{"compound": "MgCuO2", "space_group": "P4mm, #99", "system": "on the lattice of MgSnO2", "method": "PBE+D3(BJ)", "average band velocity magnitude at EF [10⁵ m/s]": 6.044}
{"compound": "2H-AuAlO2", "space_group": "P63/mmc, #194", "system": "-1% biaxial strain in the (0001) plane", "method": "GGA-PBEsol", "a-axis length [Å]": 2.877, "mass density [g/cm^3]": 9.617, "average nearest-neighbor distance ⟨dNN⟩ [Å]": 1.969, "shortest Al–neighbor distance in the first coordination shell [Å]": 1.917, "longest Al bond length in the first coordination shell [Å]": 1.917, "relative change in the (0001) interplanar spacing [%]": 0.418}
{"compound": "BaPb2As2O8", "space_group": "P1, #1", "system": "-2% biaxial strain in the (010) plane", "method": "GLLB-SC", "hole effective mass (harmonic mean over directions) [m₀]": 1.763}
{"compound": "PbGeO3", "space_group": "R32, #155", "method": "MACE-MPA-0 (machine-learned potential)", "C44 [GPa]": 34.14, "Hill-averaged Poisson ratio": 0.368, "longitudinal sound velocity vl (polycrystalline) [km s⁻¹]": 4.620, "isotropic aggregate VS [km s⁻¹]": 2.113, "ΘD (elastic) [K]": 299.0}
{"compound": "Zr2NbSiO8", "space_group": "Cmmm, #65", "method": "MACE-MPA-0 (machine-learned potential)", "formation energy from the elements [eV per atom]": -2.99}
{"compound": "K2CuSb", "space_group": "Cmcm, #63", "method": "r²SCAN", "hole effective mass (harmonic mean over directions) [m₀]": 1.393}
{"compound": "ordered Sn0.75Ge0.25O2", "space_group": "Pmmm, #47", "method": "SevenNet-l3i5 (machine-learned potential)", "total energy with respect to the Immm-ordered phase [meV atom⁻¹]": 18.87}
{"compound": "ordered Ba0.5Ca0.5TiO3", "space_group": "P4mm, #99", "system": "-3% biaxial strain in the (001) plane", "method": "HSEsol", "calculated smallest direct gap [eV]": 4.019}
{"compound": "Co3Ag", "space_group": "P-6m2, #187", "method": "PET-OMat-S (machine-learned potential)", "C44 [GPa]": 41.35, "Hill-averaged Poisson ratio": 0.336, "longitudinal sound velocity vl (polycrystalline) [km s⁻¹]": 4.919, "isotropic aggregate VS [km s⁻¹]": 2.445, "ΘD (elastic) [K]": 350.1}
{"compound": "GeSiO4", "space_group": "Cmmm", "system": "-1.5% biaxial strain in the (001) plane", "method": "GGA-PBE", "a-axis length [Å]": 6.052, "unit cell dimension b [Å]": 6.114, "lattice parameter c [Å]": 2.835, "mass density [g/cm^3]": 5.216, "average nearest-neighbor distance ⟨dNN⟩ [Å]": 1.816, "shortest O–neighbor distance in the first coordination shell [Å]": 1.793}
{"compound": "Co4NiSi10", "space_group": "R-3m, #166", "system": "-4.5% biaxial strain in the (10-10) plane", "method": "GGA-PBE", "relative change in the (10-10) interplanar spacing [%]": 4.322}
{"compound": "CsRbSnI6", "space_group": "F-43m, #216", "system": "+1.5% uniaxial strain along [111]", "method": "GGA-PBEsol", "cell volume per atom [A^3/atom]": 42.7}
{"compound": "ordered Ba0.5Sr0.5Hf0.5Zr0.5O3", "space_group": "F-43m, #216", "method": "SCAN", "electron effective mass [m₀]": 0.50}
{"compound": "beta-ZrSi", "space_group": "Cmcm", "method": "rSCAN", "DOS within ~0.2 eV of EF [states/eV per atom]": 0.270, "average band velocity magnitude at EF [10⁵ m/s]": 5.119}
{"compound": "chalcopyrite ZnGeP2", "method": "WC", "hole effective mass (harmonic mean over directions) [m₀]": 0.181, "experiment": "hole mass 0.5 m_e (260 to 430 K, transport)"}
{"compound": "NbCoNiSi2", "space_group": "I-4m2, #119", "method": "PET-OMat-S (machine-learned potential)", "remark": "without LO-TO splitting", "highest optical phonon frequency at Γ [cm^-1]": 530}
{"compound": "KNbO2S", "space_group": "P4mm, #99", "system": "+4.5% biaxial strain in the (001) plane, other dimensions held", "method": "HSE06@PBE", "calculated E_gap [eV]": 3.33}
{"compound": "ordered In0.75Al0.25P0.5Sb0.5", "space_group": "R3m, #160", "system": "-1% uniaxial strain along [11-20]", "method": "SevenNet-l3i5+D3(BJ) (machine-learned potential)", "cell volume per atom [A^3/atom]": 28.3}
{"compound": "ordered NiGe0.5Si0.5", "space_group": "Pmn21, #31", "method": "GGA-PBE", "DOS within ~0.2 eV of EF [states/eV per atom]": 0.313}
{"compound": "antiperovskite ZnCNi3", "system": "+2% biaxial strain in the (001) plane", "method": "GGA-PBE", "mass density [g/cm^3]": 7.654, "average nearest-neighbor distance ⟨dNN⟩ [Å]": 2.048, "shortest Zn–neighbor distance in the first coordination shell [Å]": 2.675, "longest Zn bond length in the first coordination shell [Å]": 2.718}
{"compound": "NaMgNdHg", "space_group": "F-43m, #216", "system": "-2% uniaxial strain along [001]", "method": "r²SCAN", "remark": "not the ground state", "DOS within ~0.2 eV of EF [states/eV per atom]": 1.671, "average band velocity magnitude at EF [10⁵ m/s]": 1.857, "spin polarization P close to the Fermi level [%]": 44.84, "max. atomic spin moment ms [Bohr magnetons]": 3.264, "energy difference ΔE with respect to the unstrained lattice [meV atom⁻¹]": -4.321, "uniaxial tensile stress (negative in compression) [GPa]": -0.247}
{"compound": "Cd2SSe", "space_group": "Cm", "method": "HSE06@PBE", "calculated E_gap [eV]": 1.58}
{"compound": "Li6HgCl8", "space_group": "Fm-3m", "method": "GGA-PBE", "remark": "doubtful", "hole effective mass (harmonic mean over directions) [m₀]": 1.405}
{"compound": "Y2AlBN4", "space_group": "Cm, #8", "system": "at 10 GPa", "method": "GGA-PBE", "electron effective mass [m₀]": 0.43}
{"compound": "WTaS3Te", "system": "nanosheet", "method": "GGA-PBEsol", "remark": "doubtful", "vacuum work function [eV]": 5.76}
{"compound": "zinc blende InN", "system": "-2.4% biaxial strain in the (001) plane, other dimensions held", "method": "GGA-PBEsol", "calculated E_gap [eV]": 0.00, "experiment": "unstrained InN (zincblende, F-43m): band gap 0.61 eV (direct)"}
{"compound": "LiZnAuSn", "space_group": "F-43m, #216", "method": "PET-OMat-S (machine-learned potential)", "formation energy from the elements [eV per atom]": -0.25}
{"compound": "SrAl4", "space_group": "I4/mmm, #139", "system": "+1.6% biaxial strain in the (100) plane, other dimensions held", "method": "r²SCAN", "lowest optical-branch frequency at the BZ center (negative for an imaginary mode) [cm^-1]": 66.41}
{"compound": "B1 BaTe", "method": "HSEsol", "calculated E_gap [eV]": 2.24}
{"compound": "ordered Ge0.25Si0.75O2", "space_group": "C2, #5", "system": "+2.4% biaxial strain in the (001) plane, other dimensions held", "method": "rigid-ion Morse (force field)", "energy difference ΔE with respect to the unstrained lattice [meV atom⁻¹]": 2.290, "average in-plane stress (tensile positive) [GPa]": 0.997}
{"compound": "Ge2Sb2S5", "space_group": "Cm", "method": "GGA-PBEsol", "remark": "doubtful: the gap is so narrow that the bands may be crossed or inverted", "calculated smallest direct gap [eV]": 0.324}
{"compound": "Cs2Na2PBr", "space_group": "P4mm, #99", "method": "GGA-PBEsol", "remark": "doubtful: it includes the strain energy of another functional's geometry", "formation energy from the elements [eV per atom]": -0.78}